| Formula | Space group | Method | Result |
|---|---|---|---|
| TlHgIrF6 | P-31c | r2SCAN with spin–orbit coupling | valence-band spin splitting 0.00 meV; valence-band spin-splitting constant 0.00 eV Å; SOC-induced conduction-band spin splitting 0.00 meV; conduction-band spin-splitting coefficient α 0.00 eV Å |
| CaNiPdP2 | I-4m2 | r2SCAN | L* (CIELAB colour) 70; redness (a*) 0.00; CIE b* 2; chroma (C*_ab) 2 |
| C5H9BCl3CuNO3 | Cc | r2SCAN+rVV10 | electric field gradient V_zz at N 1.56 ×10²¹ V/m²; nitrogen electric field gradient (EFG) asymmetry parameter 0.15; N quadrupolar coupling magnitude 0.772 MHz; highest N NQR frequency 0.608 MHz; electric field gradient V_zz at Cu -13.3 ×10²¹ V/m²; copper electric field gradient (EFG) asymmetry parameter 0.04 |
| Li4GeV2SiO10 | P-4m2 | HSE06 | calculated direct band gap 3.91 eV |